{"formula": "unsupported 3-cation-layer Hf0.5Zr0.5O2 (111) slab cleaved from the monoclinic P21/c phase", "case": "ordering: alternating Hf/Zr planes, surface substitution: O → 2 F, substitutions per face per cell: 4, cell area: 49 Å²", "xc": "r2SCAN on r2SCAN+rVV10 geometries", "remark": "not checked against measurements", "surface energy σ (mean of both faces, relative to the crystal and free HF and H2O at 0 K) [J m-2]": -0.94, "formation energy relative to bulk monoclinic P21/c and gas-phase HF and H2O at 0 K [meV per cation]": -477.4, "substitution energy per O replaced with 2 F, relative to the clean slab, with HF as reactant and H2O as by-product (negative if exothermic) [eV]": -1.781, "size of the vacuum-level shift from one face to the other [eV]": 0.02}